wurtzite AlN with Mg on 4.17% of the cation sites and Si on 4.17% of the cation sites, stress-free, one quasi-random Al44Mg2Si2N48 cell, single domain
functional: PBEsol
remark: the same calculation in r2SCAN+rVV10 missed its lab check
piezoelectric constant d33: 6.1 pm/V
piezoelectric constant d31: -2.5 pm/V
piezoelectric constant d15: -3.2 pm/V
piezoelectric constant d33,f of a clamped film (along c): 4.53 pm/V

wurtzite GaN with Zn on 6.25% of the cation sites and compensating vacancies on 2.08% of the N sites, 0 GPa, Ga45Zn3N47 quasirandom supercell, single configuration, one polar domain
functional: r2SCAN+rVV10
remark: this method missed its lab check
piezoelectric constant d33: 3.0 pm/V
piezoelectric constant d31: -1.5 pm/V
piezoelectric constant d15: -3.5 pm/V
piezoelectric constant d33,f of a clamped film (along c): 2.20 pm/V

polar orthorhombic (Pca21) HfO2 with Gd on 3.12% of the cation sites and Ta on 3.12% of the cation sites, stress-free, one quasi-random Hf30GdTaO64 cell, single domain, axis 1 the long one and 3 along the polarization as counted from fluorite
functional: HSE06
remark: not checked against measurements
piezoelectric constant d33: -1.7 pm/V
piezoelectric constant d31: -4.5 pm/V
piezoelectric constant d32: -1.4 pm/V
piezoelectric constant d15: -3.6 pm/V
piezoelectric constant d24: 5.8 pm/V
piezoelectric constant d33,f of a clamped film (along c): -3.32 pm/V

wurtzite AlN with Li on 12.5% of the cation sites and P on 12.5% of the cation sites, stress-free, one quasi-random Al36Li6P6N48 cell, single domain
functional: r2SCAN+rVV10
remark: this method missed its lab check
piezoelectric constant d33: 8.1 pm/V
piezoelectric constant d31: -3.2 pm/V
piezoelectric constant d15: -3.3 pm/V
piezoelectric constant d33,f of a clamped film (along c): 5.76 pm/V

orthorhombic Pca2_1 Hf0.5Zr0.5O2:La (6.25% of cation sites) with compensating vacancies on 1.56% and additional uncompensated vacancies on 3.12% of the O sites, no applied stress, random alloy modelled by one Hf15Zr15La2O61 SQS, single-domain, axis convention: 1 the longest axis, 3 parallel to P on the fluorite-referenced branch
functional: HSE06
remark: not checked against measurements
piezoelectric constant d33: -2.4 pm/V
piezoelectric constant d31: -3.4 pm/V
piezoelectric constant d32: -2.3 pm/V
piezoelectric constant d15: -4.8 pm/V
piezoelectric constant d24: 5.2 pm/V
piezoelectric constant d33,f of a clamped film (along c): -4.08 pm/V

wurtzite Zn0.67Mg0.33O with Li on 8.33% of the cation sites and compensating vacancies on 4.17% of the O sites, stress-free, one quasi-random Zn28Mg16Li4O46 cell, single domain
functional: LDA
remark: the same calculation in r2SCAN+rVV10 missed its lab check
piezoelectric constant d33: 17.2 pm/V
piezoelectric constant d31: -7.7 pm/V
piezoelectric constant d15: -12.0 pm/V
piezoelectric constant d33,f of a clamped film (along c): 8.54 pm/V

polar orthorhombic (Pca2_1) HfO2, Al on 12.5% of cation sites, Ti on 6.25% of cation sites, compensating O vacancies on 3.12% of O sites, no applied stress, random alloy modelled by one Hf26Al4Ti2O62 SQS, single-domain, axis convention: 1 the longest axis, 3 parallel to P on the fluorite-referenced branch
functional: HSE06
remark: not checked against measurements; the polar phase is strongly distorted; uncertain, as one strain is very soft
piezoelectric constant d33: -5.6 pm/V
piezoelectric constant d31: -10.7 pm/V
piezoelectric constant d32: 1.0 pm/V
piezoelectric constant d15: -24.5 pm/V
piezoelectric constant d24: 12.6 pm/V

Ca-Ge co-doped wurtzite GaN with 16.7% Ca and 16.7% Ge on the cation sites, 0 GPa, Ga32Ca8Ge8N48 quasirandom supercell, single configuration, one polar domain
functional: LDA
remark: the same calculation in r2SCAN+rVV10 missed its lab check
piezoelectric constant d33: 5.2 pm/V
piezoelectric constant d31: -2.5 pm/V
piezoelectric constant d15: -4.7 pm/V
piezoelectric constant d33,f of a clamped film (along c): 3.31 pm/V

wurtzite Ga0.75Sc0.25N with 8.33% In on the cation sublattice, 0 GPa, Ga32Sc12In4N48 quasirandom supercell, single configuration, one polar domain
functional: HSE06
remark: the same calculation in r2SCAN+rVV10 missed its lab check
piezoelectric constant d33: 8.6 pm/V
piezoelectric constant d31: -3.5 pm/V
piezoelectric constant d15: -3.4 pm/V
piezoelectric constant d33,f of a clamped film (along c): 5.54 pm/V

B4 ZnO with 6.25 uncompensated O vacancies per 100 O sites, Zn48O45 supercell, cell relaxed to zero stress, no domain walls
functional: PBEsol
remark: not checked against measurements; may be wrong, to judge by measurements
piezoelectric constant d33: 10.3 pm/V
piezoelectric constant d31: -4.9 pm/V
piezoelectric constant d15: -10.4 pm/V
piezoelectric constant d33,f of a clamped film (along c): 5.66 pm/V

wurtzite ZnO with 50% Mg on the cation sublattice, 0 GPa, Zn24Mg24O48 quasirandom supercell, single configuration, one polar domain
functional: r2SCAN+rVV10
remark: this method missed its lab check
piezoelectric constant d33: 17.7 pm/V
piezoelectric constant d31: -7.8 pm/V
piezoelectric constant d15: -9.9 pm/V
piezoelectric constant d33,f of a clamped film (along c): 8.50 pm/V

orthorhombic Pca2_1 HfO2:Al (6.25% of cation sites) with compensating vacancies on 1.56% and additional uncompensated vacancies on 1.56% of the O sites, no applied stress, random alloy modelled by one Hf30Al2O62 SQS, single-domain, axis convention: 1 the longest axis, 3 parallel to P on the fluorite-referenced branch
functional: HSE06
remark: not checked against measurements
piezoelectric constant d33: -1.9 pm/V
piezoelectric constant d31: -5.6 pm/V
piezoelectric constant d32: -1.0 pm/V
piezoelectric constant d15: -7.5 pm/V
piezoelectric constant d24: 8.7 pm/V
piezoelectric constant d33,f of a clamped film (along c): -3.44 pm/V